First-principles data

Within rev-vdW-DF2 on r²SCAN+rVV10 geometries, one He atom in OSG (SiCOH) with two methyl groups per three Si atoms (modeled as Si27C18O45H54) (at the bottleneck of one simulation cell, centered 2.15 Å from the nearest atom of the unperturbed glass, shortest guest–host contact He···H 2.47 Å) (remark: not checked against measurements; the glass is a bond-switching model; the gas only turns or shifts at the saddle; a lower path may be missing) is found to have an E_a for permeation (highest transition state on the easiest route through the glass vs. the free gas) of 0.04 eV and a diffusion activation energy E_D (maximum along the most favourable pathway through the glass, measured from the most stable site) of 0.10 eV.

One N2 molecule in glassy HfSiO4 (at the bottleneck of one simulation cell, centered 1.55 Å from the nearest atom of the unperturbed glass, shortest guest–host contact N···O 2.42 Å) was studied in PBE0-D3(BJ) on r²SCAN+rVV10 geometries (remark: not checked against measurements; a learned potential made the glass; bonds of the glass change; what the saddle joins is unconfirmed; the top is approximate, as no saddle converged), where its E_a for permeation (highest transition state on the easiest route through the glass vs. the free gas) equals 1.94 eV and its diffusion activation energy E_D (maximum along the most favourable pathway through the glass, measured from the most stable site) equals 1.93 eV.

Within rev-vdW-DF2 on r²SCAN+rVV10 geometries, one H2 molecule in PSG with a cation fraction P/(P + Si) of 1/9 (model Si32P4O74) (at one supercell's bottleneck, ringed by 6 Si and 6 O atoms and centred 2.15 Å from the nearest atom of the empty host, with a closest H–O contact of 2.25 Å) (remark: not checked against measurements; the glass is a bond-switching model) is found to have an E_a for permeation (highest transition state on the easiest route through the glass vs. the free gas) of 0.50 eV and a diffusion activation energy E_D (maximum along the most favourable pathway through the glass, measured from the most stable site) of 0.63 eV.

One Ne atom in SiO2 (amorphous, low density) (at the bottleneck of one simulation cell, centered 2.95 Å from the nearest atom of the unperturbed glass, shortest guest–host contact Ne···O 2.96 Å) was studied in PBE0-D3(BJ) on r²SCAN+rVV10 geometries (remark: not checked against measurements; the glass is a bond-switching model; the top is approximate, as no saddle converged), where its E_a for permeation (highest transition state on the easiest route through the glass vs. the free gas) equals -0.05 eV and its diffusion activation energy E_D (maximum along the most favourable pathway through the glass, measured from the most stable site) equals 0.02 eV.

One He atom in amorphous SiO2 with one OH group per six Si atoms (Si36O75H6 model) (at one supercell's bottleneck, ringed by 9 Si and 9 O atoms and centred 2.05 Å from the nearest atom of the empty host, with a closest He–O contact of 2.33 Å) was studied in r²SCAN+rVV10 (remark: not checked against measurements; the glass is a bond-switching model), where its E_a for permeation (highest transition state on the easiest route through the glass vs. the free gas) equals 0.27 eV, its diffusion activation energy E_D (maximum along the most favourable pathway through the glass, measured from the most stable site) equals 0.32 eV and its ΔZPE (permeation barrier) equals 0.04 eV.

Within r²SCAN on r²SCAN+rVV10 geometries, one Kr atom in hydrogenated amorphous silicon carbide (a-SiC:H, 42 at.% H, Si40C44H60 cell) (remark: not checked against measurements; the glass is a bond-switching model) is found to have an activation energy for permeation, from the gas phase to the top of the easiest path through the glass (median of 5 cells) of 3.07 eV and an activation energy for diffusion, from the most stable site to the top of the easiest path through the glass (median of 5 cells) of 2.48 eV.

Within r²SCAN+rVV10, one H2O molecule in SiOₓ (amorphous, x = 1.75, cell formula Si40O70) (at one supercell's bottleneck, ringed by 11 Si and 9 O atoms and centred 2.03 Å from the nearest atom of the empty host, with a closest H–O contact of 1.68 Å) (remark: not checked against measurements; the glass is a bond-switching model) is found to have an E_a for permeation (highest transition state on the easiest route through the glass vs. the free gas) of 0.27 eV, a diffusion activation energy E_D (maximum along the most favourable pathway through the glass, measured from the most stable site) of 0.79 eV and a ΔZPE (permeation barrier) of 0.10 eV.

One NH3 molecule in amorphous SiOCN with 11% H (modelled as Si40O40N18C10H14) (at one cell's bottleneck, in a ring of 7 Si, 2 N and 5 O atoms, centred 1.31 Å from the nearest atom of the undisturbed glass, closest contact H to O 1.53 Å) was studied in rev-vdW-DF2 on r²SCAN+rVV10 geometries (remark: not checked against measurements; the glass is a bond-switching model), where its E_a for permeation (highest transition state on the easiest route through the glass vs. the free gas) equals 1.05 eV and its diffusion activation energy E_D (maximum along the most favourable pathway through the glass, measured from the most stable site) equals 1.82 eV.

Within r²SCAN on r²SCAN+rVV10 geometries, one HCl molecule in amorphous organosilicate dielectric (SiCOH) containing one -CH3 group per silicon atom (simulated as Si22C22O33H66) (closest guest–host pair H···H at 2.29 Å, in one cell's bottleneck centred 1.46 Å from the nearest atom of the glass without the guest) (remark: not checked against measurements; the glass is a bond-switching model; the top is approximate, as no saddle converged) is found to have an E_a for permeation (highest transition state on the easiest route through the glass vs. the free gas) of 0.26 eV and a diffusion activation energy E_D (maximum along the most favourable pathway through the glass, measured from the most stable site) of 0.47 eV.

Within PBE0-D3(BJ) on r²SCAN+rVV10 geometries, one CH4 molecule in amorphous SiBCN with 8% H (modelled as Si28B24N54C8H10) (at one cell's bottleneck, in a ring of 7 Si, 2 B and 9 N atoms, centred 1.58 Å from the nearest atom of the undisturbed glass, closest contact H to H 1.57 Å) (remark: not checked against measurements; the glass is a bond-switching model; for the intact gas, which may also react with the glass) is found to have an E_a for permeation (highest transition state on the easiest route through the glass vs. the free gas) of 0.65 eV and a diffusion activation energy E_D (maximum along the most favourable pathway through the glass, measured from the most stable site) of 1.07 eV.

Within PBE0-D3(BJ) on r²SCAN+rVV10 geometries, one CO2 molecule in amorphous silicon oxycarbide with 9% C and no H (modelled as Si42C10O64) (at one cell's bottleneck, in a ring of 10 Si, 1 C and 9 O atoms, centred 2.43 Å from the nearest atom of the undisturbed glass, closest contact C to O 2.52 Å) (remark: not checked against measurements; the glass is a bond-switching model; for the intact gas, which may also react with the glass) is found to have an E_a for permeation (highest transition state on the easiest route through the glass vs. the free gas) of 0.43 eV and a diffusion activation energy E_D (maximum along the most favourable pathway through the glass, measured from the most stable site) of 0.90 eV.

One He atom in glassy Nb2O5 (at one supercell's bottleneck, ringed by 5 Nb and 5 O atoms and centred 2.15 Å from the nearest atom of the empty host, with a closest He–O contact of 2.26 Å) was studied in rev-vdW-DF2 on r²SCAN+rVV10 geometries (remark: not checked against measurements; a learned potential made the glass), where its E_a for permeation (highest transition state on the easiest route through the glass vs. the free gas) equals 0.39 eV and its diffusion activation energy E_D (maximum along the most favourable pathway through the glass, measured from the most stable site) equals 0.41 eV.

One NO molecule in amorphous hydrogenated silicon carbonitride (a-SiCN:H) containing 21 at.% hydrogen (Si46N32C26H28 model) was studied in PBE0-D3(BJ) on r²SCAN+rVV10 geometries (remark: not checked against measurements; the glass is a bond-switching model; the search can miss sites where the gas takes an electron or reacts; for the intact gas, which may also react with the glass; may be too low, as a cell with no path isn't counted; in some cells the gas reacts beyond the saddle), where its activation energy for permeation, from the gas phase to the top of the easiest path through the glass (median of 3 cells) equals 1.01 eV and its activation energy for diffusion, from the most stable site to the top of the easiest path through the glass (median of 3 cells) equals 1.32 eV.

One N2 molecule in amorphous SiN:H network in which H makes up 20% of the atoms (Si44N62H26 cell) (passing through one cell's bottleneck ring (8 Si, 8 N), centered 1.37 Å from the nearest glass atom before insertion, nearest contact N···H = 2.02 Å) was studied in r²SCAN on r²SCAN+rVV10 geometries (remark: not checked against measurements; the glass is a bond-switching model; for the intact gas, which may also react with the glass), where its E_a for permeation (highest transition state on the easiest route through the glass vs. the free gas) equals 2.40 eV and its diffusion activation energy E_D (maximum along the most favourable pathway through the glass, measured from the most stable site) equals 2.00 eV.

One H2O molecule in fluorosilicate glass (SiOF) with 7 atomic percent fluorine (model composition Si36F8O68) was studied in rev-vdW-DF2 on r²SCAN+rVV10 geometries (remark: not checked against measurements; the glass is a bond-switching model; in some cells one of the path's saddles is unconfirmed, so the barrier may be too low), where its activation energy for permeation, from the gas phase to the top of the easiest path through the glass (median of 5 cells) equals 0.04 eV and its activation energy for diffusion, from the most stable site to the top of the easiest path through the glass (median of 5 cells) equals 0.46 eV.

Within PBE0-D3(BJ) on r²SCAN+rVV10 geometries, one Cl2 molecule in low-k organosilicate glass (SiCOH) with a 1:3 CH3:Si ratio (Si30C10O55H30 supercell) (at the bottleneck of one simulation cell, centered 1.52 Å from the nearest atom of the unperturbed glass, shortest guest–host contact Cl···H 2.46 Å) (remark: not checked against measurements; the glass is a bond-switching model; a lower path may be missing) is found to have an E_a for permeation (highest transition state on the easiest route through the glass vs. the free gas) of 0.49 eV and a diffusion activation energy E_D (maximum along the most favourable pathway through the glass, measured from the most stable site) of 0.96 eV.

Within rev-vdW-DF2 on r²SCAN+rVV10 geometries, one Ar atom in amorphous Si4O5N2 (at one cell's bottleneck, in a ring of 6 Si, 1 N and 5 O atoms, centred 1.97 Å from the nearest atom of the undisturbed glass, closest contact Ar to O 2.54 Å) (remark: not checked against measurements; a learned potential made the glass) is found to have an E_a for permeation (highest transition state on the easiest route through the glass vs. the free gas) of 2.15 eV and a diffusion activation energy E_D (maximum along the most favourable pathway through the glass, measured from the most stable site) of 2.38 eV.

One triplet O2 molecule in BPSG with an atomic ratio B:P:Si = 3:2:14 (modeled as Si28B6P4O75) (at one cell's bottleneck, in a ring of 9 Si, 2 B and 11 O atoms, centred 2.05 Å from the nearest atom of the undisturbed glass, closest contact O to B 2.48 Å) was studied in r²SCAN+rVV10 (remark: not checked against measurements; the glass is a bond-switching model; the search can miss sites where the gas takes an electron or reacts), where its E_a for permeation (highest transition state on the easiest route through the glass vs. the free gas) equals 0.69 eV, its diffusion activation energy E_D (maximum along the most favourable pathway through the glass, measured from the most stable site) equals 1.02 eV and its ΔZPE (permeation barrier) equals 0.05 eV.

Within rev-vdW-DF2 on r²SCAN+rVV10 geometries, one H2 molecule in glassy Si2N2O (at the migration bottleneck of one glass model, inside a ring with 6 Si, 2 N and 4 O members, centred 1.97 Å from the nearest atom before gas insertion, tightest contact 2.13 Å from guest H to host O) (remark: not checked against measurements; a learned potential made the glass) is found to have an E_a for permeation (highest transition state on the easiest route through the glass vs. the free gas) of 1.09 eV and a diffusion activation energy E_D (maximum along the most favourable pathway through the glass, measured from the most stable site) of 1.29 eV.

One N2 molecule in amorphous Al2SiO5 (at one cell's bottleneck, in a ring of 3 Al, 3 Si and 6 O atoms, centred 1.59 Å from the nearest atom of the undisturbed glass, closest contact N to O 2.37 Å) was studied in PBE0-D3(BJ) on r²SCAN+rVV10 geometries (remark: not checked against measurements; a learned potential made the glass; bonds of the glass change), where its E_a for permeation (highest transition state on the easiest route through the glass vs. the free gas) equals 2.47 eV and its diffusion activation energy E_D (maximum along the most favourable pathway through the glass, measured from the most stable site) equals 2.79 eV.

One N2 molecule in amorphous HfO2 (at one cell's bottleneck, centred 1.59 Å from the nearest atom of the undisturbed glass, closest contact N to Hf 2.22 Å) was studied in r²SCAN+rVV10 (remark: not checked against measurements; a learned potential made the glass; bonds of the glass change; for the intact gas, which may also react with the glass; the gas only turns or shifts at the saddle; a lower path may be missing), where its E_a for permeation (highest transition state on the easiest route through the glass vs. the free gas) equals 4.71 eV, its diffusion activation energy E_D (maximum along the most favourable pathway through the glass, measured from the most stable site) equals 3.53 eV and its ΔZPE (permeation barrier) equals 0.09 eV.

Within rev-vdW-DF2 on r²SCAN+rVV10 geometries, one N2 molecule in hydrogenated a-C containing 36 atom % H (C96H54 supercell) (at the bottleneck of one cell, 17-membered C ring, centered 1.58 Å from the nearest atom of the unperturbed glass, shortest contact N–H 2.01 Å) (remark: not checked against measurements; the glass is a bond-switching model; for the intact gas, which may also react with the glass) is found to have an E_a for permeation (highest transition state on the easiest route through the glass vs. the free gas) of 2.01 eV and a diffusion activation energy E_D (maximum along the most favourable pathway through the glass, measured from the most stable site) of 2.06 eV.

One He atom in amorphous AlN (at one cell's bottleneck, in a ring of 4 Al and 4 N atoms, centred 1.26 Å from the nearest atom of the undisturbed glass, closest contact He to Al 2.00 Å) was studied in rev-vdW-DF2 on r²SCAN+rVV10 geometries (remark: not checked against measurements; a learned potential made the glass; bonds of the glass change), where its E_a for permeation (highest transition state on the easiest route through the glass vs. the free gas) equals 2.73 eV and its diffusion activation energy E_D (maximum along the most favourable pathway through the glass, measured from the most stable site) equals 2.43 eV.

Within PBE0-D3(BJ) on r²SCAN+rVV10 geometries, one Ar atom in amorphous hydrogenated silicon carbonitride (a-SiCN:H) containing 39 at.% hydrogen (Si36N22C28H54 model) (at the bottleneck of one simulation cell, in a ring of 12 Si, 5 C and 7 N atoms, centered 1.4 Å from the nearest atom of the unperturbed glass, shortest contact Ar–H 2.29 Å) (remark: not checked against measurements; the glass is a bond-switching model) is found to have an E_a for permeation (highest transition state on the easiest route through the glass vs. the free gas) of 1.66 eV and a diffusion activation energy E_D (maximum along the most favourable pathway through the glass, measured from the most stable site) of 1.91 eV.